Calculated properties

At the GGA-PBEsol level, rhombohedral Ti2GaN (space group R-3m) (remark: without LO-TO splitting) shows a maximum zone-center phonon frequency (no LO-TO splitting) of 615 cm^-1.
According to PET-MAD-S 1.6 (machine-learned potential), tetragonal GaAl2N3 (space group I4/mmm) (remark: without LO-TO splitting) has a maximum zone-center phonon frequency (no LO-TO splitting) of 717 cm^-1.
According to PET-MAD-S 1.6 (machine-learned potential), monoclinic Ba4Cd2Sb3P (space group Cm) (same cell size and shape as Ba4Zn2Sb3P) (remark: without LO-TO splitting) has a maximum zone-center phonon frequency (no LO-TO splitting) of 247 cm^-1.
At the HSE level, RbCl2 (space group I4/mmm) (remark: without LO-TO splitting) shows a maximum zone-center phonon frequency (no LO-TO splitting) of 454 cm^-1.
At the GGA-PBEsol level, hexagonal LaPtSb (space group P63mc) (remark: without LO-TO splitting) shows a maximum zone-center phonon frequency (no LO-TO splitting) of 182 cm^-1.
At the PBEsol+D3(BJ) level, monoclinic CsSnF2Br (space group Cm) (remark: without LO-TO splitting) shows a maximum zone-center phonon frequency (no LO-TO splitting) of 380 cm^-1.
According to GGA-PBEsol, trigonal MgCd3Te4 (space group P3m1) (remark: without LO-TO splitting) has a maximum zone-center phonon frequency (no LO-TO splitting) of 256 cm^-1.
At the r²SCAN level, orthorhombic MgScTiCSn (space group Pmmm) (uniaxially strained by +1.5% along [010]) (remark: without LO-TO splitting) shows a maximum zone-center phonon frequency (no LO-TO splitting) of 567 cm^-1.